Ga$_{2}$La in P6/mmm, no. 191 ((11-20) in-plane biaxial strain of -1.2%) was studied in PET-MAD-S 1.6 (machine-learned potential) (remark: without LO-TO splitting), where its ω$_{max}$(Γ) equals 226 cm-1.

CaSiP$_{2}$O$_{8}$ in C2/c, no. 15 was studied in MACE-MPA-0+D3(BJ) (machine-learned potential) (remark: without LO-TO splitting), where its ω$_{max}$(Γ) equals 1180 cm-1.

Within MACE-MPA-0 (machine-learned potential), Sn$_{2}$GaFe$_{3}$ in P6/mmm, no. 191 (remark: not the ground state; without LO-TO splitting) is found to have an ω$_{max}$(Γ) of 216 cm-1.

Within PET-OMat-S (machine-learned potential), AgAuMn in I4mm, no. 107 (remark: without LO-TO splitting) is found to have an ω$_{max}$(Γ) of 174 cm-1.

Within PET-MAD-S 1.6 (machine-learned potential), Ag3TiF7 in R3m (remark: without LO-TO splitting) is found to have an ω$_{max}$(Γ) of 545 cm-1.

CoZr$_{3}$Hf$_{3}$Sb$_{2}$ in P-62m, no. 189 was studied in PET-OMat-S (machine-learned potential) (remark: without LO-TO splitting), where its ω$_{max}$(Γ) equals 200 cm-1.

Within MACE-MPA-0 (machine-learned potential), KLiSO$_{4}$ in I-4, no. 82 (remark: without LO-TO splitting) is found to have an ω$_{max}$(Γ) of 1056 cm-1.

Within MACE-MPA-0 (machine-learned potential), OsTa$_{5}$ in P4/mmm, no. 123 (remark: without LO-TO splitting) is found to have an ω$_{max}$(Γ) of 176 cm-1.

Within GGA-PBEsol, Mg$_{2}$PdK$_{2}$Cl$_{8}$ in C2/m, no. 12 (remark: without LO-TO splitting) is found to have an ω$_{max}$(Γ) of 369 cm-1.

Pt$_{4}$Si$_{5}$ in I4/mmm, no. 139 was studied in MACE-MPA-0 (machine-learned potential) (remark: doubtful: it relaxed to a cell whose proportions differ from the given one's by over 8%; without LO-TO splitting), where its ω$_{max}$(Γ) equals 301 cm-1.

Within SevenNet-0 (machine-learned potential), Ni3PO7 in R3m (remark: not the ground state; doubtful: it relaxed to a cell whose proportions differ from the given one's by over 8%; without LO-TO splitting) is found to have an ω$_{max}$(Γ) of 902 cm-1.

Within SevenNet-l3i5 (machine-learned potential), AgPt$_{5}$ in P-62m, no. 189 (remark: without LO-TO splitting) is found to have an ω$_{max}$(Γ) of 164 cm-1.

Within GGA-PBEsol, Ni4CuAl3 in Pmmm (remark: doubtful: it relaxed to a cell whose proportions differ from the given one's by over 8%; without LO-TO splitting) is found to have an ω$_{max}$(Γ) of 374 cm-1.

Al$_{2}$LuLaO$_{6}$ in Imm2, no. 44 was studied in GGA-PBEsol (remark: without LO-TO splitting), where its ω$_{max}$(Γ) equals 746 cm-1.

Within GGA-PBEsol, Sn$_{4}$AgAuPd$_{4}$ in Pm, no. 6 (remark: without LO-TO splitting) is found to have an ω$_{max}$(Γ) of 214 cm-1.

Within GGA-PBEsol, WCo$_{2}$Si$_{3}$ in P-4m2, no. 115 (remark: without LO-TO splitting) is found to have an ω$_{max}$(Γ) of 408 cm-1.

Within PET-OMat-S (machine-learned potential), Al$_{2}$Mo$_{2}$Ti in P4/mbm, no. 127 (remark: without LO-TO splitting) is found to have an ω$_{max}$(Γ) of 489 cm-1.

Within MACE-MPA-0 (machine-learned potential), La2Rh4CoBi3 in P-4m2 (remark: without LO-TO splitting) is found to have an ω$_{max}$(Γ) of 173 cm-1.

Within PET-OMat-S (machine-learned potential), HgCaGe in P6$_{3}$/mmc, no. 194 (remark: without LO-TO splitting) is found to have an ω$_{max}$(Γ) of 183 cm-1.

Within EAM (force field), Al$_{6}$CuNiPt$_{2}$ in Amm2, no. 38 (remark: without LO-TO splitting) is found to have an ω$_{max}$(Γ) of 289 cm-1.

Ag$_{6}$TaMg in P4/mmm, no. 123 was studied in HSE (remark: without LO-TO splitting), where its ω$_{max}$(Γ) equals 208 cm-1.

CoAu4Cu3 in P3m1 was studied in EAM (force field) (remark: without LO-TO splitting), where its ω$_{max}$(Γ) equals 219 cm-1.

Within GGA-PBEsol, In$_{3}$LiP$_{2}$Te$_{2}$ in P-4m2, no. 115 (remark: without LO-TO splitting) is found to have an ω$_{max}$(Γ) of 359 cm-1.

Within PET-OMAD-S (machine-learned potential), rock-salt LuBi in Fm-3m (-1.5% uniaxial strain along [001]) (remark: without LO-TO splitting) is found to have an ω$_{max}$(Γ) of 111 cm-1.